Rh2CoNiAl4 (P4mm) by r²SCAN → formation energy -0.9 eV/atom
Fe5CoPd4 (Cmmm) by MACE-MPA-0 (machine-learned potential) → formation energy 0.0 eV/atom
LuBiO2 (R-3m), [0001] axis strained uniaxially by +0.75% by r²SCAN → mean transverse strain -0.174 %
Pd7Al3 (C2/m) by PET-OMat-S (machine-learned potential) → volume 15 Å³/atom
MnRu5Ga4 (P4/mmm), fixed MnCo5Ga4 cell by BEEF-vdW → calculated band gap 0.0 eV
W2MoSe4Te2 (P3m1), +1.5% biaxial strain in the (0001) plane, other dimensions held by SCAN → calculated smallest direct gap 0.768 eV
Ca4H6BrCl (C2/m), -3% uniaxial strain along [010] by SevenNet-0 (machine-learned potential) → volume 15 Å³/atom
La4IrSeS2 (P2/m) by MACE-MPA-0 (machine-learned potential) → volume 27 Å³/atom